Computed values

1. Y5Si3 in P63/mcm: r²SCAN theoretical VBM–CBM gap 0.00 eV [experimental value: band gap 0 eV (a metal, no gap)]
2. triclinic Au₇F₄₈PbSb₇Tc in P1̄: HSE theoretical VBM–CBM gap 2.60 eV
3. monoclinic ordered Hf₀.₅Zr₀.₅O₂ in P2₁: HSE theoretical VBM–CBM gap 5.34 eV
4. NaBa4Lu3H6O6 in P21/c: HSEsol theoretical VBM–CBM gap 4.03 eV
5. tetragonal CsIn₂Te₄ in I422: HSE theoretical VBM–CBM gap 0.00 eV
6. YAG (Y3Al5O12) in Ia-3d: HSE theoretical VBM–CBM gap 6.26 eV [experimental value: band gap 6.5 eV]
7. Zr2CoAs2 in P-3m1: r²SCAN theoretical VBM–CBM gap 0.00 eV
8. triclinic Cu₆MnO₃₂PbW₈ in P1: r2SCAN+U theoretical VBM–CBM gap 1.08 eV
9. cubic LaO₆Ra₂Sb in Fm3̄m: HSE theoretical VBM–CBM gap 5.47 eV
10. cubic PbS₈Sr₇ in Fm3̄m: HSE theoretical VBM–CBM gap 3.30 eV
11. tetragonal magnesium indium telluride (MgIn₂Te₄) in P4̄2c: HSE theoretical VBM–CBM gap 1.62 eV
12. monoclinic ordered Ca₂Ge₀.₅Si₀.₅O₄ in P2₁/m: HSE theoretical VBM–CBM gap 5.55 eV
13. cubic Co₉Fe₇ in Pm3̄m: r²SCAN theoretical VBM–CBM gap 0.00 eV
14. LiB6C in Amm2: r2SCAN+rVV10 theoretical VBM–CBM gap 1.48 eV
15. Ba7Ca8Cu(O2)16 in P1: PBE0 theoretical VBM–CBM gap 3.08 eV
16. triclinic Ba₁₆O₄₀OsTiW₆ in P1: r²SCAN theoretical VBM–CBM gap 0.82 eV
17. monoclinic Hg₄S₄SrTe in C2: HSE theoretical VBM–CBM gap 1.42 eV
18. monoclinic AlBeGaGeN₄ in Pc: r²SCAN theoretical VBM–CBM gap 3.89 eV
19. cubic Cu₄Ga₆InNbNi₄ in P4̄3m: HSE theoretical VBM–CBM gap 0.00 eV
20. tetragonal Ga₂TaZn in I4̄m2: r²SCAN theoretical VBM–CBM gap 0.00 eV
21. monoclinic GdO₁₂Sc₂Y₂Zr in Cm: PBE0 theoretical VBM–CBM gap 3.85 eV
22. HfRuTe in F-43m: DD-r2SCANH with spin-orbit coupling theoretical VBM–CBM gap 0.76 eV
23. rhombohedral AuGaO₂ in R3̄m: G0W0 with spin-orbit coupling theoretical VBM–CBM gap 1.05 eV
24. orthorhombic B₈BrIr₇Pt in Pmmn: r²SCAN theoretical VBM–CBM gap 0.00 eV